Formula  Space group  Case  Theory  Remark  Result
amorphous In-Zn oxide (In:Zn = 1:3)  -  O atom (bonded to 2 In and 2 Zn; 2.90 Å from the defect) at an O vacancy (charge +2; the missing O was bonded to 2 In and 2 Zn; nearest metals In at 1.6 Å, Zn at 2.8 Å, In at 2.8 Å, Zn at 3.2 Å and Zn at 3.2 Å)  LAK on r²SCAN geometries  such values missed their lab check; a learned potential made the glass; includes a lasting rearrangement of the glass  oxygen-17 quadrupolar coupling C_Q 3.04 MHz
dissociative electron attachment to gas-phase HfO(OH) producing HfO⁻ and OH  -  -  CCSD(T)//ωB97X-D3(BJ)  not checked against measurements  thermochemical onset at 0 K 4.01 eV
perovskite phase of LaLuO3  -  biaxially strained (001) film, ε = 0%, Pnma structure, a_pc ≤ b_pc, single domain, clamped (constant strain), T = 0 K  DFT (LDA)  not checked against measurements  ⟨ε_s⟩ 29.3; static dielectric constant perpendicular to the film 27.0; ε_s along a 26.9; static κ along the b axis 34.1; static dielectric constant along c 26.9
[AuBr4]- (solvent: water)  -  square-planar configuration, multiplicity 1  B3LYP-D4/C-PCM with no outer waters  -  zero-point energy (ZPE) 7.5 kJ mol⁻¹; harmonic frequency of the symmetric gold–ligand stretching mode 194 cm⁻¹; number of atoms directly bonded to the gold atom 4
InAs (F-43m) with Cd on 3.7% of the In sites (6.6×10²⁰ cm⁻³)  -  periodic array of neutral dopants, at the undoped r2SCAN+rVV10 lattice, no spin-orbit coupling  LAK on r²SCAN geometries  the same calculation in HSE06 missed its lab check  absorption-edge blueshift 0.354 eV; hole optical effective mass 0.502 m_0; unscreened plasma energy ħω_p 1.34 eV
F on O's site in amorphous InGaZnO4 of low density (5.53 g/cm³)  -  -  HISS  a learned potential made the glass; not checked against measurements  standard deviation over sites of the reaction energy for filling the O vacancy from ½F2 (charge 0 when empty, +1 when filled, Fermi level at the CBM) 0.34 eV; standard deviation over sites of the reaction energy for filling the O vacancy from ½F2 (charge +2 when empty, +1 when filled, Fermi level at the CBM) 0.48 eV
the Al vacancy on Al/Ni-terminated CsCl-type NiAl(211)  -  ideal cut  DFT-r2SCAN  not checked against measurements; a lower path may exist  effective attempt frequency ν* (Vineyard) for migration across [01-1] 37 THz; imaginary frequency at the top of the migration barrier across [01-1], given as a positive number 2.1 THz
amorphous ternary oxide containing indium and zinc in a mole ratio of 2 to 1  -  Zn atom (bonded to 5 O; 3.28 Å from the defect) at an O vacancy (charge 0; the missing O was bonded to 2 In and 2 Zn; nearest metals In at 1.7 Å, Zn at 2.2 Å, In at 2.4 Å, Zn at 2.6 Å and Zn at 3.3 Å)  LAK on r²SCAN geometries  such values missed their lab check; a learned potential made the glass  zinc-67 quadrupolar coupling C_Q 18.4 MHz
inward hopping of H at the Cu (111) facet  -  initial state: most stable subsurface site down to 2.15 Å, final state: most stable site 2.15–4.3 Å deep, moving atom: the most weakly adsorbed of 8 H per cell (15.8 nm⁻²), others remain adsorbed  r²SCAN+rVV10 on rescaled rev-vdW-DF2 geometries  not checked against measurements; metastable, as a structure with another adatom moved lies lower; the saddle leads to a state with another adatom moved  ZPE-uncorrected overall barrier 0.22 eV
wurtzite AlN  P63mc  Pd on Al's site, neutral, 3 unpaired electrons, 1e20 defects/cm³, averaged over directions  HSE06 (partly with r²SCAN force constants) + T-matrix and Boltzmann transport  the same calculation in r2SCAN missed its lab check; leaves out scattering by the defect's spin or reorientation  lattice thermal conductivity κ_L at room temperature in the mass-only approximation for defect scattering 148 W m-1 K-1; lattice thermal conductivity κ_L at room temperature including only the force-constant perturbation of the defect 203 W m-1 K-1
gas-phase dissociative ionization e⁻ + Ti(OiPr) → Ti⁺ + OiPr + 2 e⁻  -  -  B2GP-PLYP-D3(BJ)//ωB97X-D3(BJ)  not checked against measurements; a ground state's spin is unsure  thermochemical onset at 0 K 10.76 eV
the gas-phase dissociative electron attachment e⁻ + Ir(C5Me5)(CO)2 → Ir(CO)2⁻ + C5Me5  -  -  B2GP-PLYP-D3(BJ)//ωB97X-D3(BJ)  not checked against measurements  thermochemical onset at 0 K 2.21 eV
hydroxylated monoclinic ZrO2(-111), with 4.5 bridging OH per nm²  -  reaction O-H* + Ru(PhEt)(Et-chd) → O-Ru(PhEt)(Et-chd·H)* (Ru(PhEt)(Et-chd) = (1-ethyl-1,4-cyclohexadiene)(ethylbenzene)ruthenium), 1.33 nm² cell  r²SCAN+rVV10  not checked against measurements  reaction energy from the separated reactants to the adsorbed products -0.36 eV
w-Al0.67Sc0.33N with 12.5% Hf and 4.17% compensating vacancies on the cation sublattice  -  cell and ions relaxed to zero stress, one Al24Sc16Hf6N48 SQS cell, single ferroelectric domain  r²SCAN+rVV10  this method missed its lab check  d31 piezoelectric coefficient -15.4 pm/V; d15 piezoelectric coefficient -1.0 pm/V
the gas-phase ion-pair formation e⁻ + Mg(OH)(OtBu) → Mg(OtBu)⁺ (rearranged) + OH⁻ + e⁻  -  -  r²SCAN-D4//ωB97X-D3(BJ)  not checked against measurements  thermochemical onset at 0 K 9.90 eV
aqueous Mo–O cleavage reaction between NH2OH (reacting at its O site) and MoO2(OH)-OMoO2OH (a molecular model of MoO3)  -  3 additional explicit water molecules, 1 M etchant, pathway in which the metal first binds the incoming group  ωB97M-V/SMD//B3LYP-D4  this method missed its lab check; includes the metal's uptake of water; the metal may hold too few waters; forms with a further bridge, which can be much lower, were left out  ΔE_elec of the reactant complex vs. separated reactants -109.9 kJ mol⁻¹; electronic energy of TS1 (Mo–O bond formation and H transfer) relative to the separated reactants -83.4 kJ mol⁻¹; ΔE_elec (separated reactants → INT, bond intact, new metal-bound group other than H2O) -93.4 kJ mol⁻¹; E_elec(TS2, Mo–O breaking and H transfer) − E_elec(separated reactants) -52.8 kJ mol⁻¹; ΔE_el(separated reactants → product complex) -64.1 kJ mol⁻¹
dissociation of VOBr2 into VBr2 and O in the gas phase  -  -  CCSD(T)//ωB97X-D3(BJ)  not checked against measurements; some of this molecule's thresholds have a large triples correction  energy required to break the bond at T = 0 K 6.08 eV
the product complex of the gas-phase reaction CoCp2 + SiH(NH2)3 → CoHCp + Si(NH2)3(cyclo[CHCHCHCHCH])  -  doublet; second reactant: a molecular model of a hydride on nitride; surface modeled: silicon nitride  ωB97M-V//ωB97X-D3(BJ)  not checked against measurements  relative enthalpy ΔH at 298 K (isolated reactants taken as zero) 48.1 kJ mol⁻¹
H2O on the 2×1 reconstructed Ge(100) surface terminated by one Cl per dimer atom  -  undissociated, 0.78 molecules/nm²  r²SCAN+rVV10  -  d_min(H···Cl) for O-H···Cl hydrogen bonds donated by the adsorbate 2.38 Å; largest Δr(O–H) upon adsorption 0.009 Å
orthorhombic LuNiGa2 intermetallic  Cmcm, no. 63  r²SCAN meta-GGA geometry, axes labelled b, c, a from longest to shortest  LAK  -  ρ₀λ product along a (constant mean free path approximation) 11.7 ×10⁻¹⁶ Ω m²; ρλ along the b axis at constant λ 19.8 ×10⁻¹⁶ Ω m²; ρ₀λ product along c (constant mean free path approximation) 21.2 ×10⁻¹⁶ Ω m²; resistivity × mean free path (constant MFP, based on direction-averaged conductivity) 16.4 ×10⁻¹⁶ Ω m²
single gas-phase pair of neutral Ca and I atoms  -  lowest unrestricted SCF solution located  scalar-relativistic r²SCAN  -  excess of α over β electrons at an interatomic distance of 1.2 Å 3; excess of α over β electrons at an interatomic distance of 1.3 Å 1; excess of α over β electrons at an interatomic distance of 1.4 Å 1; excess of α over β electrons at an interatomic distance of 1.5 Å 1; excess of α over β electrons at an interatomic distance of 1.6 Å 1; excess of α over β electrons at an interatomic distance of 1.8 Å 1
reaction Ir(C2H5)(CO)3* + H* → Ir(CO)3* + C2H6* on the Ir(111) surface  -  -  rev-vdW-DF2  this method missed its lab check; a ligand is bound by another atom than usual; the barrier may be far too high, as the path may not begin at the reactant's lowest pose; only an estimate, as no saddle converged  activation barrier with respect to the separately adsorbed reactants 1.18 eV
Ni(CO)3⁻ + N2⁺ ion-pair channel of gas-phase Ni(CO)3(N2) under electron impact  -  -  PBE0-D3(BJ)//ωB97X-D3(BJ)  not checked against measurements  thermochemical onset at 0 K 14.80 eV
amorphous HfF4  -  reaction Hf(CH3)3* + F* + CH4(g) → Hf(CH3)4* + HF(g) at a top Hf atom (originally bonded to 6 F), cell area 1.39 nm²  r²SCAN+rVV10  not checked against measurements; one site of one small amorphous model  reaction energy of ligand uptake 3.23 eV
4H-SiC  P63mc  O on C's site next to interstitial O, in its lowest form at each charge  DFT-HSE06  not checked against measurements  lowest eigenvalue of the elastic dipole tensor in charge state +2, with the Fermi level at the VBM (positive for lattice expansion) -9.9 eV; median eigenvalue of P_ij for q = +2 and E_F = E_v (positive = lattice expansion) 7.5 eV; largest principal value of the elastic dipole tensor in charge state +2 with the Fermi level at the VBM (positive for lattice expansion) 40.0 eV
clean tungsten (110) surface  -  reaction HfCp(NMe2)3 → C11H22HfN3* + H* (by C-H scission; HfCp(NMe2)3 = (cyclopentadienyl)tris(dimethylamido)hafnium) at a full inhibitor layer of acetic acid (bound by AcOH → C2H3O2* + ½ H2; 7.4 per nm²), 1.48 nm² slab cell, gas phase at 10 Pa  transition-state theory on rev-vdW-DF2//r²SCAN+rVV10  not checked against measurements; from a constrained structure, not a true saddle; the inhibitors move aside, over an unknown barrier; with estimated vibrations  activation energy for reaction out of the adsorbed state from the Arrhenius equation at 250 °C 4.26 eV; lg(k/s⁻¹) for the reaction starting from the adsorbed state, 250 °C -32.8; log10 of the reactive uptake coefficient at 250 °C -48.1
gaseous Ru(O2CH)2  -  name: bis(formato)ruthenium  ωB97X-D3(BJ)  -  stockholder (Hirshfeld) charge on Ru 0.58 e; Hirshfeld charge on each formato ligand -0.29 e; unpaired spin population on ruthenium from Hirshfeld analysis 1.89; Hirshfeld spin population on each formato ligand 0.06
hydroxylated monoclinic HfO2(-111), with 2.3 terminal OH and 2.3 bridging OH per nm²  -  N atom (in C6H18HfN3O3; bonded to 2 C and Hf, and to Hf of the surface; one of 2 alike) of the adsorbed product of the step O-Hf(NMe2)3* + O3 → O-Hf(NMe2)2(NMeCH2-OOOH)* (earlier: Hf(NMe2)4 binds at O-H and loses NMe2 as HNMe2), coverage 0.76 per nm²  HSE06 ΔSCF on r²SCAN+rVV10 geometries  not checked against measurements; the product may have lower forms  N 1s binding energy shift relative to N bonded to 2 C and one Hf in gas-phase TDMAH 0.18 eV
rutile MgF2  -  substitutional P on the F site  DFT-HSE06  -  nearest-neighbour distance d_NN of P (neighbour: F), charge +1 1.74 Å; distance of the P atom from the lattice site, charge +1 0.85 Å; nearest-neighbour distance d_NN of P (neighbour: Mg), charge 0 2.28 Å; distance of the P atom from the lattice site, charge 0 0.18 Å; nearest-neighbour distance d_NN of P (neighbour: Mg), charge -1 2.26 Å; distance of the P atom from the lattice site, charge -1 0.32 Å
gas-phase reaction [InMe2(SMe)]2 → 2 InMe2(SMe)  -  -  r²SCAN-D4//PBE0-D3(BJ)  not checked against measurements  heat of dissociation at 298 K 158.6 kJ mol⁻¹
alpha-quartz SiO2  P3_221, no. 154  pair made of substitutional B on the Si site and substitutional Ge on the Si site, charge 0, spin 1/2, about C1 symmetry, nucleus: Ge with 4 O at 1.72 to 1.77 Å, part of the defect, 1.77 Å from the atom with the most spin  DFT-HSE06  the isotropic part lacks core polarization  ⁷³Ge Fermi contact hyperfine interaction 24.1 MHz; ⁷³Ge anisotropic hf coupling A_aniso (A∥ = A_iso + 2A_aniso) 0.46 MHz
adsorbate-free Mo(110)  -  Ru atom (bonded to 7 C, and to 4 Mo of the surface) of intact adsorbed (2,4-dimethylpentadienyl)(ethylcyclopentadienyl)ruthenium, surface coverage 0.89 nm⁻²  r²SCAN on r²SCAN+rVV10 geometries  partly dissociated, with a bond stretched by over 18%  atoms-in-molecules (AIM) charge on Ru in the ground state 0.18 e; Bader charge on Ru in the core-hole state, including the charge of the hole -0.12 e; Bader electrons gained by the adsorbate upon core-hole creation (overestimates the charge transfer) 1.00